Ba4Ag3Si20 in Pm-3n
functional: r²SCAN
G-modulus: 39 GPa
elastic modulus (E): 99 GPa

TiMnSi4 in F222
functional: r²SCAN
G-modulus: 111 GPa
elastic modulus (E): 261 GPa

orthorhombic Mn4FeB5 in Pnma
functional: r²SCAN
G-modulus: 193 GPa
elastic modulus (E): 462 GPa

rhombohedral AlRhF6 in R-3
functional: r²SCAN
G-modulus: 51 GPa
elastic modulus (E): 116 GPa

GaCl2F in Immm
functional: r2SCAN+rVV10
G-modulus: 25 GPa
elastic modulus (E): 60 GPa

trigonal Co2GaSnGe in P3m1
functional: r²SCAN
G-modulus: 56.9 GPa
elastic modulus (E): 150 GPa

cubic Sc3TaC4 in Pm-3m
functional: r²SCAN
G-modulus: 130 GPa
elastic modulus (E): 322 GPa

orthorhombic Hg2ZnS3 in Cmc2_1
functional: r2SCAN+rVV10
G-modulus: 19 GPa
elastic modulus (E): 52 GPa

orthorhombic RbTaMoSe2S2 in Pmm2
functional: r2SCAN+rVV10
G-modulus: 28 GPa
elastic modulus (E): 70 GPa

wurtzite zinc(II) oxide
functional: r2SCAN+rVV10
G-modulus: 40 GPa
elastic modulus (E): 111 GPa
experiment: shear modulus 45 GPa (hexagonal, polycrystal, 293 K), Young's modulus 123.5 GPa (ceramic, pore-free)

TlNi2GeO3(AsO4) in R-3
functional: r2SCAN+U+rVV10
G-modulus: 23 GPa
elastic modulus (E): 62 GPa

Li3Sr2AgTe4 in P-3m1
functional: r2SCAN+rVV10
G-modulus: 20 GPa
elastic modulus (E): 50 GPa